Simulation summary

HfNi5Al4 in P4/mmm was studied in MACE-MPA-0 (machine-learned potential), where its formation energy from the elements equals -0.6 eV/atom.

Within PET-OMat-S (machine-learned potential), Mg<sub>2</sub>S<sub>5</sub>Te<sub>2</sub>Zn<sub>5</sub> in R3m is found to have a formation energy from the elements of -0.8 eV/atom.

ordered TiS<sub>0.5</sub>SeTe<sub>0.5</sub> in P3m1 was studied in rVV10, where its formation energy from the elements equals -1.1 eV/atom.

Within optB86b-vdW, spinel N<sub>4</sub>Zr<sub>3</sub> is found to have a formation energy from the elements of -1.7 eV/atom.

Within optB88-vdW, Pd<sub>7</sub>Te in Fm-3m is found to have a formation energy from the elements of -0.1 eV/atom.

Within HSE06 hybrid DFT, LaCoGa5 in P4/mmm is found to have a formation energy from the elements of -0.4 eV/atom.

Within HSE06 hybrid DFT, AsGaIn<sub>2</sub>Sb<sub>2</sub> in P-4m2 is found to have a formation energy from the elements of -0.3 eV/atom.

Within PET-OMat-S (machine-learned potential), AlHgPSe in R3m is found to have a formation energy from the elements of -0.4 eV/atom.